Calculated properties

Compound, Space group, System, Functional, Remark, Result
quartz (SiO₂), P3₂21, "Cd_Si center, charge +2, spin 2, about C2 symmetry, nucleus: O with 1 Si at 1.68 Å and 1 Cd at 2.13 Å, with the most spin, mean of 4 alike", HSE, "a lower, rearranged state exists; the ground state is unsure", principal ¹⁷O hyperfine value (smallest in size) 19.4 MHz; principal ¹⁷O hyperfine value (middle in size) 21.0 MHz; principal ¹⁷O hyperfine value (largest in size) -76.1 MHz; core-polarization part of the isotropic ¹⁷O hyperfine coupling 27.4 MHz
am-HfO₂ with 6.7 F per nm² of surface, -, "ligand transfer F* + B(CH3)3 → CH3* + BF(CH3)2, which hands CH3 to a top Hf atom (originally bonded to 5 F and 1 O), 1.19 nm² cell", r2SCAN+rVV10, "one patch of a glass that a learned potential made; the surface is metastable, as it has a lower form", zero-point correction to the activation barrier (from the adsorbed state) -0.04 eV; zero-point correction to the transition-state energy (relative to the separated reactants) 0.05 eV; zero-point correction to the adsorption energy before reaction 0.09 eV; zero-point correction to the reaction energy (from the separated reactants to the separated products) -0.02 eV